BeZnSnGeP4 [I-4] / hybrid DFT (HSE06) / volume: 20 Å³/atom
monoclinic AlInMg4Ru2 [C2/m] / DFT (r2SCAN) / energy of formation: -0.2 eV/atom
AgCu9 [C2/m], (100) surface, 8.1 Å film / DFT (r2SCAN) / mean distance to the nearest neighbour: 2.461 Å / distance between the film's outermost nuclei: 7.155 Å / shortest distance between two atoms: 2.409 Å
PtSe6Ta2, Sn_Ta center in a sheet, 1 in 6 / DFT (r2SCAN) (remark: doubtful) / work function: 5.5 eV
orthorhombic AlAsGaSb [Pmm2], (0 1 0) face, 14.6 Å film / DFT (PBEsol) / calculated band gap: 0.4 eV
hexagonal AsAuSr [P-6m2], neutral As_Au center, 24-atom cell, from the pure elements / rMS-RPBEl (remark: doubtful: it includes the strain energy of another functional's geometry) / defect formation energy: 1.0 eV
Al2Se5 [C2/m] / TASK / hole mass (harmonic mean over directions): 0.916 m_e
cubic CrF6Rb2 [Fm-3m], neutral V_F center, 36-atom cell, from the pure elements / optB88-vdW (remark: doubtful: it includes the strain energy of another functional's geometry) / defect formation energy: 3.6 eV
monoclinic As2Ga5P2Sb [C2], (1 0 0) face, 8.9 Å film / DFT (r2SCAN) / calculated smallest direct gap: 1.240 eV
monoclinic BCa3Ir2 [C2/c], (1 1 0) face, 12.2 Å film / r2SCAN+SOC / work function: 2.9 eV
trigonal GaInLa6Mn2S14 [P3] / DFT (r2SCAN) (remark: not the ground state) / energy of formation: -2.0 eV/atom
HfZrS2Se2 [Pm] / HSE06+D3(BJ) (remark: doubtful) / mean electron mass: 0.59 m_e
hexagonal NiPW [P-62m] / hybrid DFT (HSE06) / volume: 12 Å³/atom
Y2Ag2Sn [P4/mbm], (100) surface, 15.2 Å film / rev-vdW-DF2 / density of states within about 0.2 eV of the Fermi level: 0.777 states/eV per atom
monoclinic CaCl4S2Sr3 [Pm] / PET-OMat-S+D3(BJ) (machine-learned potential) / volume: 28 Å³/atom
monoclinic AlInN4Y2 [Pm], neutral V_N center (site 4 of 4), 32-atom cell, from the pure elements / DFT (r2SCAN) / defect formation energy: 2.4 eV
tetragonal Al4IrPt3Y2 [P-4m2], neutral V_Al center (site 2 of 3), 40-atom cell, from the pure elements / r2SCAN+SOC (remark: doubtful: it includes the strain energy of another functional's geometry) / defect formation energy: 2.6 eV
tetragonal B2Ta3 [P4/mbm], O_B center, 1 in 12 / TASK / density of states within about 0.4 eV of the Fermi level: 0.271 states/eV per atom
Mg2Pt5As2 [P4/mmm] / MS-B86bl / density of states within about 0.4 eV of the Fermi level: 0.338 states/eV per atom
tetragonal B2Rh5Sc2Ti [P4/mbm], Ta_Sc center, 1 in 8 / r2SCAN+SOC (remark: doubtful: it includes the strain energy of another functional's geometry) / substitution energy: 1.9 eV
As2Cu2Sr, (100) surface slab, about 11 Å thick (on the ordered crystal's own axes), with Pd for the outermost Cu / PBEsol+DMFT / calculated band gap: 0.0 eV
orthorhombic Al5Co6Nb [Cmmm], (0 1 0) face, 12.2 Å film / SevenNet-l3i5 (machine-learned potential) / surface energy: 1.8 J/m2
monoclinic GaIn6Se3Te4 [Cm], neutral V_In center (site 5 of 6), 42-atom cell / hybrid DFT (HSE06) / density of states within about 0.4 eV of the Fermi level: 0.296 states/eV per atom
tetragonal BaPPd [I41md] / WC (remark: doubtful: it includes the strain energy of another functional's geometry) / energy of formation: -1.0 eV/atom
scheelite-type YVO4 [I41/a], Te substituting for Y, 1 in 4 / rMS-RPBEl (remark: doubtful: it includes the strain energy of another functional's geometry) / substitution energy: 8.8 eV
PtFeO2 [R-3m] / DFT (r2SCAN) / lattice constant a: 2.926 Å / lattice constant c: 18.53 Å / density: 10.26 g/cm³ / mean distance to the nearest neighbour: 2.004 Å / shortest distance between two atoms: 2.002 Å
tetragonal Mg5Sc3 [I4/mmm], (1 0 0) face, 7.5 Å film / DFT (PBEsol) / surface energy: 1.1 J/m2
orthorhombic anhydrous magnesium sulfate [Pmn21] / HISS / calculated widest gap near the Fermi level: 9.025 eV / calculated gap between filled and empty levels: 9.025 eV
rhombohedral KO8P2Sb [R-3], N_O center (4-fold site), 1 in 32 / DFT (r2SCAN) / substitution energy: 5.9 eV
tetragonal Ba2Bi2SSr2 [I4/mmm] / hybrid DFT (HSE06) / hole mass (harmonic mean over directions): 0.468 m_e
ScRu4Sn3 [I4/mmm], (100) surface, 11.2 Å film / DFT (PBEsol) / surface energy: 1.7 J/m2
Hf2CuAuZn8 [Immm] / DFT (PBEsol) / density of states within about 0.4 eV of the Fermi level: 0.356 states/eV per atom / energy of mixing from HfAuZn4 and HfCuZn4 in the P6/mmm structure: 2.195 meV/atom